Simulation summary

ordered SrMg0.5Zn0.5PF (space group P21/m), 2 + 2 superlattice / PBEsol / onset of strong absorption (10 per μm): 2.729 eV / reflectance at 589 nm: 27.16 % / refractive index at 589 nm: 3.176 / extinction coefficient at 589 nm: 0.032 / refractive index at 193 nm: 0.814 / extinction coefficient at 193 nm: 1.878
SnPbSe2, two-dimensional crystal, two layers, turned 180°, Pb over a deeper Se / HISS / density of states within about 0.2 eV of the Fermi level: 0.234 states/eV per atom
Cu2Ni2NbTi (space group P-3m1) / r2SCAN / formation energy: -0.12 eV/atom
Ti2ZnN (space group R-3m) / WC / computed band gap: 0.00 eV